Crystal; Theory; Interfacial distance [angstrom]
Mo(110) on TaN(110) (rock salt structure); r2SCAN+rVV10; 1.99
Rh(001) coating on Li₂SiO₃(100) (lithium metasilicate type); r2SCAN+rVV10; 2.19
Pt(001) coating on BaO(110) (rock salt type); r2SCAN+rVV10; 2.30
Ni(001) coating on Si-terminated La₂SiO₅(010) (X1 oxyorthosilicate type); r2SCAN+rVV10; 1.57
Ir(001) coating on LaAlO₃(112̄0) (rhombohedral perovskite type); r2SCAN+rVV10; 1.60
Co(0001) coating on HfO₂(101) (tetragonal zirconia structure); r2SCAN+rVV10; 1.61
Pt(001) coating on Li₂O(110) (antifluorite type); r2SCAN+rVV10; 2.10
Ru(0001) on La2SiO5(−101) (X1 oxyorthosilicate structure); r2SCAN+rVV10; 2.05
Sn(100) on Li2O(111) (antifluorite structure); r2SCAN+rVV10; 2.84
Pd(001) coating on Ca-terminated CaSnO₃(010) (orthorhombic perovskite type); r2SCAN+rVV10; 2.31
Al(111) coating on LaOCl(001) (matlockite type); r2SCAN+rVV10; 3.25
Au(111) coating on BaO-terminated BaZrO₃(001) (cubic perovskite type); r2SCAN+rVV10; 2.97
TiAl(101) on ThO2(111) (fluorite structure); r2SCAN+rVV10; 1.41
V(110) coating on SrO(001) (rock salt type); r2SCAN+rVV10; 2.41
Pb(111) coating on TiO₂(101) (anatase structure); r2SCAN+rVV10; 2.63
V(110) coating on MgO(001) (rock salt type); r2SCAN+rVV10; 2.32